First-principles data

Calculations on the etch step (*N)2(*NH)Si(NH2) + HF(g) + NH3(g) → (*N)2(*NH)SiF + NH3(g) + NH3(g) (HF replacing NH2, with NH3 as the proton's relay) on amorphous Si₃N₄ slab bearing 4.3 NH₂ and 4.3 NH per square nanometer of surface (Si site, reactant r(Si-N) = 1.71, 1.71, 1.81, 1.85 Å, rupture of the 1.71 Å bond, A_cell = 1.16 nm²) with RPBE//r2SCAN+rVV10 (remark: r2SCAN+rVV10 missed its lab check on barriers; a proton is already shared or passed in the adsorbed state; its edge-sharing tetrahedra may be unusually reactive; one patch of a glass that a learned potential made; one site of one small amorphous model; the surface is metastable, as it has a lower form) yield an activation barrier (from the adsorbed state) of 1.24 eV.